Formula, Symmetry, Theory, Remark, Highest-frequency Γ mode without LO–TO splitting [cm-1]
MgZr3, Cmcm, DFT-PBEsol, without LO-TO splitting, 249